With HSE12s, we obtain for a neutral Sn vacancy in Ba2Ag4SnGe3 (space group P-4m2) (40-atom cell) a mean density of states in a window of roughly ±0.4 eV centred on EF of 0.458 states/eV per atom. Calculations on monoclinic ordered Na₀.₂₅Li₀.₇₅O (space group C2/m) with evGW@r2SCAN yield a calculated bandgap of 7.04 eV. Calculations on a neutral Al-on-Co antisite (site 2 of 3) in orthorhombic AlCoNb (space group Amm2) (simulation box of 36 atoms) with r2SCAN yield a mean outward relaxation of the nearest neighbours around the defect of 0.120 Å and a largest displacement magnitude among host-lattice atoms of 0.174 Å. With rev-vdW-DF2, we obtain for a Ga dopant on a Bi site (site 2 of 2) in rhombohedral Bi₃Se₄ (space group R3̄m) (substitution level 1/12) a mean density of states in a window of roughly ±0.4 eV centred on EF of 0.321 states/eV per atom.